r²SCAN+rVV10 with independent particles and HSE06's gap, at long wavelengths gives orthorhombic Zn2SbBF4 (space group P2_12_12_1, #19) a Δn(ω→0) in the IPA of 0.181 and a long-wavelength refractive index (IPA) of 2.04.
r²SCAN with independent particles and G0W0's gap, at long wavelengths gives trigonal SrGaSnH (space group P3m1, #156) a Δn(ω→0) in the IPA of 0.675 and a long-wavelength refractive index (IPA) of 3.56.